DFT results

Formula; System; Functional; Remark; Binding energy (positive if bound) relative to interstitial H 4.1 Å into the amorphous Al2O3, Fermi level at the VBM of amorphous InGa3Zn2O8 [eV]; Hydrogen binding energy with respect to interstitial H 4.1 Å into amorphous Al2O3 (positive = bound), Fermi level at the conduction-band minimum of amorphous InGa3Zn2O8 [eV]
V_O + H near the interface of a-Al2O3 on a-InGa3Zn2O8; within non-crystalline Al2O3, 2.0 Å from interface no. 1; r²SCAN; "one site in one model; the defect moves or rebonds away from this site; an unsure charge correction; a lower structure may be missing; the passivant doesn't stay bonded at the defect; includes a wider rearrangement of the stack; not checked against measurements"; 0.39; 0.39